We ran BKS (force field) on SiO2 (Pna21) (remark: doubtful: it relaxed to a cell whose proportions differ from the given one's by over 8%) and found that its lowest Γ-point phonon frequency excluding acoustic modes (imaginary reported as negative) is -56.79 cm-1. We ran PET-OMat-S (machine-learned potential) on PdVSi2 (Pmc21) and found that its lowest Γ-point phonon frequency excluding acoustic modes (imaginary reported as negative) is 108.2 cm-1. We ran EAM (force field) on TiPt2Pd (P4mm) (on the lattice of TiCo2Pd) and found that its lowest Γ-point phonon frequency excluding acoustic modes (imaginary reported as negative) is 115.4 cm-1. When α-Zr (+3.38% shear strain between [0001] and [1-100]) is calculated with DFT-PBE, the lowest Γ-point phonon frequency excluding acoustic modes (imaginary reported as negative) is 76.23 cm-1. We ran SevenNet-l3i5 (machine-learned potential) on Pd2GeSi (P21) (remark: doubtful: it relaxed to a cell whose proportions differ from the given one's by over 8%) and found that its lowest Γ-point phonon frequency excluding acoustic modes (imaginary reported as negative) is 56.63 cm-1. When Fe6CoPt (P4/mmm) is calculated with PET-OMat-S (machine-learned potential), the lowest Γ-point phonon frequency excluding acoustic modes (imaginary reported as negative) is 118.5 cm-1. We ran DFT (LDA) on a 2D sheet of MoS2 (-1.6% uniaxial strain in its plane, at right angles to a shortest lattice vector) and found that its lowest Γ-point phonon frequency excluding acoustic modes (imaginary reported as negative) is 290.2 cm-1. We ran MACE-MPA-0+D3(BJ) (machine-learned potential) on ordered MoS1.5Se0.5 (P3m1) (+3% uniaxial strain along [1-100], other dimensions held) and found that its lowest Γ-point phonon frequency excluding acoustic modes (imaginary reported as negative) is 23.11 cm-1.